DFT results

Os monomer at an A step, the kind with square microfacets, on Os(0001)
functional: PBEsol
remark: the same calculation in r2SCAN+rVV10 missed its lab check on barriers
upper-terrace surface diffusion activation energy, hop mechanism: 0.920 eV
diffusion barrier for hopping along the lower step edge: 1.851 eV
descent saddle-point energy for the exchange mechanism, relative to the upper-edge adsorption site: 1.045 eV
E<sub>ES</sub> (exchange), descent saddle relative to terrace saddle: -0.141 eV

amorphous Si:H at 10 at.% H concentration (cell composition H<sub>12</sub>Si<sub>108</sub>), reaction Si-H + H2O → Si-OH + H2 of one molecule with one Si-H bond, at one 1.49 Å bond picked as typical, with the attacked Si bonded to H at 1.49, H at 1.49, Si at 2.30 and Si at 2.30 Å, and the leaving H to 1 Si
functional: transition-state theory on r2SCAN+rVV10
remark: not checked against measurements; a learned potential made the glass; some cells of the glass have a lower form; may be several orders of magnitude too high; no tunnelling or back reaction
base-10 logarithm of the per-bond reaction rate in s⁻¹ under equilibrium with the gas phase (p = 1 bar, T = 25 °C): -21.4

non-crystalline Al<sub>2</sub>O<sub>3</sub> carrying 7.2 OH per nm² of surface, Cl atom (bonded to Al; accepting an H bond from O; one of 3 alike) of intact adsorbed AlCl3, coverage 0.90 per nm²
functional: r2SCAN on r2SCAN+rVV10 geometries
remark: one small patch, and a learned potential made the glass; the surface is metastable, as it has a lower form; a bond of the surface opens
Q<sub>Bader</sub> of Cl (ground state): -0.81 e
Bader charge of Cl with the core hole (hole charge included): 0.03 e
ΔN<sub>Bader</sub> of the adsorbate (core-hole state minus ground state, overestimates charge transfer): 0.09
range of initial-state Cl 2p3/2 core-level shifts among like atoms (max − min): 0.33 eV

CCHCCHO_ads on ruthenium (10-15)
functional: optB88-vdW//rev-vdW-DF2
remark: the same calculation in rev-vdW-DF2 missed its lab check
E<sub>form</sub> (ref. CH<sub>4</sub>(g), H<sub>2</sub>O(g), H<sub>2</sub>(g)): 3.71 eV

aqueous cleavage of the Si-N bond of Si(SiH3)(NH2)2-NHSiH3 (a cluster model of silicon-rich nitride) by OH⁻, 3 further explicit waters, etchant at 1 mol/L, associative path
functional: ωB97M-V/SMD//B3LYP-D4
remark: this method missed its lab check; ωB97M-V's Si-N barriers are far below those from measured etch rates
electronic part (gas phase) of the Gibbs activation barrier at 25 °C: -66.8 kJ mol⁻¹
implicit solvation contribution to the free energy barrier at 25 °C: 42.6 kJ mol⁻¹
zero-point correction to the Gibbs free energy barrier at 25 °C: 11.9 kJ mol⁻¹
thermal enthalpy term in the activation free energy at 25 °C: -6.6 kJ mol⁻¹
contribution of the entropy of activation to ΔG‡ at 25 °C (−TΔS‡): 69.5 kJ mol⁻¹

non-crystalline HfO<sub>2</sub> with 6.7 surface OH groups per square nanometer, reaction [I]* + HfCp(NMe2)3 → NMe2* + [I]Hf(C5H5)(NMe2)2 (HfCp(NMe2)3 = (cyclopentadienyl)tris(dimethylamido)hafnium) at a full inhibitor layer of iodoethane (bound by EtI → C2H5* + I*; 1.7 per nm²), 1.19 nm² cell
functional: rev-vdW-DF2//r2SCAN+rVV10
remark: not checked against measurements; one patch of a glass that a learned potential made
ΔE<sub>rxn</sub> (separated reactants → adsorbed products): -0.79 eV

amorphous InGaZnO4 (cooled at 270 K/ps), O atom (bonded to 1 In, 1 Ga and 1 Zn; to 1 In, 1 Ga and 2 Zn without the defect; 2.88 Å from the defect) at interstitial H (charge -1; as H on metal; nearest metals Zn at 1.7 Å, Zn at 1.7 Å, Zn at 2.4 Å, Zn at 2.5 Å and Zn at 3.0 Å)
functional: HSE06 on r2SCAN geometries
remark: such values missed their lab check; a learned potential made the glass; usually not the lowest form at this charge
C_Q(¹⁷O): -4.59 MHz

the (10-12)[1-210] symmetric tilt grain boundary in hcp Hf
functional: r2SCAN
remark: not checked against measurements
work of separation: 3.71 J/m2

surface reaction TiBr<sub>2</sub>* + H* → TiBr* + HBr* on the Al-terminated Al<sub>3</sub>Ti(110) surface
functional: optB88-vdW//rev-vdW-DF2
remark: the same calculation in rev-vdW-DF2 missed its lab check
activation barrier with respect to the separately adsorbed reactants: 2.18 eV

the reaction PtCl2* → PtCl* + Cl* on Si-terminated PtSi(011) (axes b < a < c)
functional: rev-vdW-DF2
remark: the surface itself rearranges
Pt-Cl separation at the saddle point for the dissociating bond: 3.70 Å
abs(ν<sub>imag</sub>) at the TS, rigid slab: 74 1/cm
net Bader charge of the adsorbate at the transition state: -1.90 e
E<sub>ZPE</sub>(TS) − E<sub>ZPE</sub>(IS): -0.01 eV

amorphous indium gallium zinc oxide with an atomic ratio of In:Ga:Zn = 1:3:2, O atom (bonded to 1 In and 3 Zn at 1.97 to 2.09 Å), defect-free, quenched sample 4
functional: HSE06 on r2SCAN geometries
remark: such values missed their lab check; a learned potential made the glass
C_Q(¹⁷O): -2.54 MHz

Si(100)-(2×1), with one Cl on each dimer atom, etch step (*Si)2GeCl2 → the surface without it + GeCl2(g) (GeCl2 leaving; once the site has reacted with 1 Cl2; Ge in place of the reacting Si atom), 1.18 nm² cell
functional: RPBE//r2SCAN+rVV10
remark: r2SCAN+rVV10 missed its lab check on desorption; includes the strain of a crowded layer
overall reaction energy to the desorbed products: -1.21 eV
energy change on desorption of the gaseous product: -0.78 eV